First-principles data

Compound  Space group  System  Theory  Result
orthorhombic RbGa₄Ge  Pmn2₁, no. 31  -  r2SCAN+rVV10  volume per atom 23.9 A^3/atom
monoclinic Bi₂HgO₄  P2₁/c, no. 14  -  r2SCAN+D4  crystallographic density D_x 9.02 g/cm^3; energy relative to the most stable decomposition products 64 meV/atom
Tl2CaO2  R-3m  start: r²SCAN  G0W0@r2SCAN  min. E_g^dir (G0W0, r2SCAN start) 2.72 eV; difference between the direct and fundamental band gaps (G0W0 from r2SCAN) 0.01 eV
Zr24OsW7N48  Cm  -  r2SCAN  formation energy per atom -1.37 eV atom⁻¹
triclinic (N₂O)(SO₂F₂)₂  P1, no. 1  -  r2SCAN+rVV10  crystallographic density D_x 2.24 g/cm^3; energy relative to the most stable decomposition products 50 meV/atom; cohesion energy 3.85 eV atom⁻¹
LuZr19Sb12N3Br  P312  -  r2SCAN  total magnetic moment per atom 0.00 μ_B/atom
tetragonal Ba₉Sc₂Hf₆O₂₃F₂  I4̄m2, no. 119  -  r2SCAN  formation energy per atom -3.63 eV atom⁻¹
rhombohedral CaSb₂Br₂  R3̄m, no. 166  -  vdW-DF3-opt2  formation energy per atom -1.20 eV atom⁻¹
hexagonal RbGd₂H₂O₂  P6₃/mmc, no. 194  (0001)-oriented surface  r2SCAN  surface energy σ 0.25 J/m²
rhombohedral MgPt₃Al₄  R3̄m, no. 166  -  r2SCAN  volume per atom 16.8 A^3/atom
rhombohedral Zr₂WRe₃  R3̄, no. 148  -  r2SCAN  modulus of rigidity (G) 75 GPa; modulus of elasticity in tension 205 GPa
orthorhombic Rb₂CuVTe₄  Fddd, no. 70  -  r2SCAN+rVV10  calculated electronic band gap 0.83 eV
tetragonal ordered Sn₀.₂Ge₀.₄Si₀.₄  I4̄, no. 82  -  r2SCAN+rVV10  crystallographic density D_x 4.52 g/cm^3; energy relative to the most stable decomposition products 56 meV/atom; cohesion energy 4.19 eV atom⁻¹
rhombohedral ordered Hg₀.₅Cd₀.₂₅Zn₀.₂₅Te  R3m, no. 160  -  the study of doping limits (r2SCAN+rVV10, against HSE06's band edges)  p-type pinning energy relative to the VBM -0.44 eV
rhombohedral Ti₂Be₂C₃  R3̄m, no. 166  (011̄5)-oriented surface  r2SCAN  work function φ 4.24 eV
LiNbO3-type zinc metatitanate  R3c, no. 161  -  r2SCAN+U  volume per atom 10.3 A^3/atom